First-principles data

Within GGA-PBEsol, W2ReO9 (P-3m1) (remark: doubtful) is found to have an average of the 6 shortest interatomic distances from the Re site of 1.880 Å.